First-principles data

At the TASK level, nitrogen substituting for oxygen together with added hydrogen near the amorphous HfO2/amorphous In2O3 interface (2.3 Å into the a-In2O3 from interface 1) (remark: one site in one model; a metastable level in HSE06; the glass itself may hold the carrier; the passivant doesn't stay bonded at the defect; its depth differs with its charge; the same calculation in HSE06 missed its lab check) shows a transition level above valence band of amorphous In2O3 (+1/0) of 0.90 eV.